Simulation summary

Within DFT-r2SCAN, alpha-NaFeO2-type HfSrN2 is found to have an effective mass of electrons of 0.29 m_e.